Computed values

Task: estimate the r2SCAN result for the point defect C_O in corundum (alumina) (M_tot = 1 μ_B at q = +3, M_tot = 0 μ_B at q = +2) (remark: it has rearranged away from the named sites; such values missed their lab check).
Answer: relaxation energy (charge +3, from the geometry of charge +2) 1.65 eV, Huang Rhys factor (charge +3, from the geometry of charge +2) 22, effective phonon energy (charge +3, along the +3/+2 configuration coordinate) 69 meV, relaxation energy (charge +2, from the geometry of charge +3) 1.71 eV, Huang Rhys factor (charge +2, from the geometry of charge +3) 23 and effective phonon energy (charge +2, along the +3/+2 configuration coordinate) 67 meV

Task: estimate the ωB97M-V//ωB97X-D3(BJ) result for the gas-phase dissociation NbCl5(NMe3) → NbCl5 + NMe3 (remark: not checked against measurements).
Answer: bond dissociation energy at 0 K 0.97 eV

Q: What does HSE06 give for Au_Si–S_Si in diamond cubic silicon in Fd3̄m (charge +1, spin 1, about C3v symmetry, nucleus: Au with 3 Si at 2.40 Å and 1 S at 2.71 Å, part of the defect and with the most spin) (remark: the ground state is unsure)?
A: The net spin on the atom (in its Voronoi cell) is 0.383 electrons, the net s spin on the atom (in its PAW sphere) is -0.010 electrons, the net p spin on the atom (in its PAW sphere) is 0.178 electrons and the net d spin on the atom (in its PAW sphere) is 0.077 electrons.

Q: What does r2SCAN give for V_Ga–Hᵢ in monoclinic gallium oxide (Ga site in a shell of 4 O, mean radius 1.84 Å, charge states 0 and -1 with net moments of 2 μB and 1 μB respectively, the 0 state being metastable) (remark: one charge is never the lowest (negative U); the spin is unsure)?
A: The mass-weighted displacement ΔQ between the charge states (0/-1) is 2.26 amu^½ Å and the largest displacement of an atom between the charge states (0/-1) is 0.18 Å.

Q: What does rev-vdW-DF2//r²SCAN+rVV10 give for CoCp(CO)2 adsorbed on a free monolayer of WSe2 (non-dissociative adsorption, θ = 0.66 nm⁻²) (remark: not checked against measurements)?
A: The adsorption energy (negative if bound) is -0.45 eV.

Task: estimate the RPBE result for an isolated cobalt adatom on the (111) surface of aluminum subjected to 1.5% tensile biaxial strain (remark: the same calculation in r2SCAN+rVV10 missed its lab check on metal adatoms; the adatom is metastable, as it's lower once it enters or rearranges the surface; functionals disagree on its spin).
Answer: adsorption energy from the free atom (negative if bound) -3.373 eV

Q: What does RPBE + harmonic transition-state theory on rescaled r²SCAN geometries and vibrations give for O interstitial migration in tetragonal TiTaN₂ in I4₁/amd (kick-out path with O replacing lattice N, fastest axis [001]) (remark: not checked against measurements; the real crystal is probably full of vacancies, unlike this ideal one; one saddle of the network is mostly a move of host atoms, with an assumed prefactor; most of the impurity would be trapped at vacancies, so a measured diffusivity would be lower)?
A: The log10 of the diffusivity in m²/s (100 °C) is -22.4, the log10 of the diffusivity in m²/s (400 °C) is -15.3, the log10 of the diffusivity in m²/s (800 °C) is -12.0, the activation energy of diffusion (Arrhenius slope at 400 °C) is 1.18 eV and the log10 of the diffusion prefactor D0 in m²/s (400 °C) is -6.5.

Task: estimate the r²SCAN+rVV10 result for Rh₁/h-BN monolayer (single adatom) (remark: this method missed its lab check on metal adatoms).
Answer: adsorption energy from the free atom (negative if bound) -1.000 eV

Q: What does r²SCAN on r²SCAN+rVV10 geometries give for a C atom (bonded to 3 H and C) of intact adsorbed Pt(MeCp)Me3 on clean Ru(0001) surface (coverage 0.99 × 10¹⁴ cm⁻²) (remark: partly dissociated, with a bond stretched by over 18%; at best metastable, as a reacted form is lower)?
A: The Bader charge of C (ground state) is -0.03 e.

Task: estimate the RPBE on rescaled rev-vdW-DF2 geometries result for Cl out-diffusion at the Ni-terminated δ-Ni₂Si(100) surface (axes b < a < c, 1.9 Cl atoms/nm², from its most stable site 2.15 to 4.3 Å deep to that on the surface) (remark: not checked against measurements; a whole plane shifted sideways, so it may depend on the slab's size; metastable, as a structure with a displaced host atom lies over 1 eV lower; the saddle leads to a state with a displaced host atom; not the effective barrier, as the route passes a lower minimum that would trap the atom).
Answer: energy of the saddle point relative to the starting site (without zero-point energy) 0.01 eV

Task: estimate the DD-PBE0 on HSE06 geometries result for the point defect Fe_Ti in rutile titanium dioxide (charge -1, spin 5/2, about D2h symmetry, nucleus: Fe with 6 O at 2.00 to 2.02 Å, part of the defect and with the most spin).
Answer: net spin on the atom (in its Voronoi cell) 4.179 electrons

Q: What does r²SCAN-D4/SMD//B3LYP-D4 give for the aqueous cleavage of the Si-Si bond of Si(OH)3-Si(SiH3)(GeH3)2 (a cluster model of SiGe) by HF (3 further explicit waters, etchant at 1 mol/L, associative path) (remark: this method missed its lab check; in ωB97M-V/SMD it lies below a neighboring minimum, so is no barrier from that side)?
A: The Gibbs energy of the third transition state relative to the separated reactants (H transfer, 25 °C) is 19.8 kJ/mol.